First-principles data

At the r2SCAN ΔSCF on r2SCAN+rVV10 geometries level, a surface O atom (bonded to 3 Zn, and to In of the adsorbate; 0.1 Å below the adsorbate-free surface's top heavy atom) beside the adsorbed product of the step O-H* + InMe3 → O-InMe2* + CH4 on hydroxylated w-ZnO(0001) with a bridging OH coverage of 5.6 nm⁻² (surface concentration Γ = 0.92 nm⁻²) (remark: its lab check passed, but had no case like this; the slab has an unscreened polarization field; the product may have lower forms) shows a final-state contribution to the O 1s core-level shift relative to the substrate peak of -0.14 eV.